Simulation summary

Compound & Symmetry & System & Theory & Remark & Result \\
\hline
monoclinic indium gallium zinc oxide InGaZnO4 & P2/m & F(i)–F(O) complex, with its cations ordered, in its lowest form at each charge & HSEsol & not checked against measurements & Ω_rel at q = 0 9.9 Å³; slope of the defect formation energy versus biaxial strain in the (001) plane (tensile positive) for charge state 0 -232 meV/%; formation energy change per unit tensile strain under [100] uniaxial stress, defect charge 0 -57 meV/% \\
monoclinic HfO2 & P21/c & interstitial Au, in the lowest form on its migration path & DFT (PBEsol) & a rival form or path lies close; not checked against measurements & relaxation volume for q = +3, EF at the VBM 13.1 Å³; relaxation volume at charge +3, Fermi level at the bottom of the conduction band 17.6 Å³ \\
•Si≡N3 defect near the interface of Si3N4 on polar-face GaN & - & 5.1 Å into the amorphous Si3N4 from interface 2, the N face, (000-1), of GaN against Si3N4, total charge 0, reaction: Si• + H2 → Si-H + H & LC-ωPBE + transition-state theory with a kT/h prefactor & one path at one site in one model; not checked against measurements & log₁₀ of the forward reaction rate (s⁻¹) including zero-point energy at 125 °C 9.1; log₁₀ of the forward reaction rate (s⁻¹) including zero-point energy at 400 °C 10.9; log10 of the reverse-reaction rate per second with zero-point vibrational energy correction, 125 °C 10.5; log10 of the reverse-reaction rate per second with zero-point vibrational energy correction, 400 °C 11.7 \\
CsCl-type RuAl(110) / about 5 Å of melt-quenched TiN / CsCl-type RuAl(110) junction & - & the lowest in energy of 3 small samples, listed from the bottom up, close-packed rows parallel & PBEsol + Landauer transport & the same calculation in r2SCAN missed its lab check on sharp joins of pure metals; a learned potential made the glass; the film has reacted with the leads & areal resistance 4.72 fΩ m²; average electron reflection coefficient 86.6 %; Landauer conductance per unit cross-sectional area 0.1833 ×10¹⁵ S/m² \\